| formula | space group | functional | interband ε2 (3 eV) | interband ε2 (5 eV) |
|---|---|---|---|---|
| Mg2Ni3IrSi4 | P-4m2 | r²SCAN | 11 | 7.3 |